Calculated properties

Within PBEsol, Al substituting for Sc at the Σ5 (210)[001] symmetric tilt grain boundary in L12 Al3Sc (0.89 solute atoms per nm²) (remark: not checked against measurements) is found to have a segregation energy at the most favourable site relative to the corresponding bulk Al$_{3}$Sc site, negative if bound of -0.37 eV.
The metal atom (of those within 4 Å) whose 1s level changes most at interstitial H (charge +1) in a-In–Ga–Zn–O with cation ratio In:Ga:Zn = 5:1:6 was studied in HSE06 on r2SCAN geometries (remark: such values missed their lab check; a learned potential made the glass; some sites include a lasting rearrangement of the glass), where its absolute ⁶⁷Zn C_Q (mean of 8 sites where that metal is Zn) equals 22.5 MHz, its smallest absolute ⁶⁷Zn NQCC (C_Q) of 8 sites with Zn in that position equals 13.6 MHz, its largest absolute ⁶⁷Zn quadrupole coupling constant C_Q among 8 sites occupied by Zn equals 31.7 MHz and its standard deviation (1σ) of the magnitude of the ⁶⁷Zn quadrupolar coupling constant C_Q over 8 Zn sites equals 6.5 MHz.
A surface O atom (bonded to 3 Al, and to Zn of the adsorbate; 0.2 Å below the adsorbate-free surface's top heavy atom) beside intact adsorbed ZnEt2 on bare α-Al2O3(0001) (coverage 0.73 per nm²) was studied in r2SCAN on r2SCAN+rVV10 geometries (remark: at best metastable, as a reacted form is lower), where its initial-state Bader charge of O (no core hole) equals -1.59 e and its final-state Bader charge of O, including the core-hole charge equals -0.94 e.
Within LAK + Boltzmann transport with a constant mean free path, Be$_{5}$Hf in P6/mmm (geometry optimized at the r²SCAN level) (remark: the same calculation in r2SCAN missed its lab check) is found to have an apparent carrier conc. n$_{Hall}$ at 295 K (from magnitude of avg. R$_{H}$) of 1.37 ×10²² cm⁻³ and a ratio of Hall mobility to mean free path (in nm) at 295 K of 2.54 cm²/Vs.